First-principles data

1. monoclinic ZrO2 [P21/c], Tc on Zr's site, charge +2, spin 1/2, about C1 symmetry, nucleus: Zr with 7 O at 2.04 to 2.27 Å, 3.44 Å from the atom with the most spin: r2SCAN on HSE06 geometries (remark: not checked against measurements) CQ(⁹¹Zr) -31.8 MHz
2. HfZrO4 [Pc, No. 7], (Sc_Hf–W_Hf) defect complex, polar orthorhombic phase, Hf and Zr in alternate (001) planes, charge 0, spin 1/2, about C1 symmetry, nucleus: Zr with 7 O at 2.03 to 2.27 Å, 3.41 Å from the atom with the most spin: PBEsol on HSE06 geometries (remark: not checked against measurements) CQ(⁹¹Zr) -24.9 MHz